Calculated properties

Within PBEsol, Ni$_3$Nb$_2$Si Laves phase is found to have a ρ of 8.51 g cm⁻³, an energy above the convex hull of competing phases of 34 meV per atom and a total density of states (TDOS) at E$_F$ of 1.59 per eV per atom.